{"compound": "Fe3Ir2(1 1 0)", "space_group": "C2/m, #12", "method": "DFT-r2SCAN", "work function [eV]": 3.96}
{"compound": "La5Ge4(1 0 0)", "space_group": "Pnma, #62", "method": "DFT-r2SCAN", "work function [eV]": 2.52}
{"compound": "La2Ni2Zn(0 1 0)", "space_group": "Immm, #71", "system": "ISPIN = 1", "method": "DFT-r2SCAN", "work function [eV]": 3.38}
{"compound": "Zr2CoAs(1 1 1)", "space_group": "P21/m, #11", "method": "DFT-r2SCAN", "work function [eV]": 3.94}